Computed values

Q: What does DFT (r2SCAN) give for Sr5Nb2V2O15 in P3m1, #156 (remark: doubtful: the cell and its end members may not have kept one structure)?
A: The energy of mixing from Sr5Nb4O15 and Sr5V4O15 in the P-3m1 structure is 7.702 meV/atom.